Formula  Space group  Functional  Effective mass of electrons [m_e]
hexagonal boron nitride (BN)  P-6m2  rev-vdW-DF2  0.85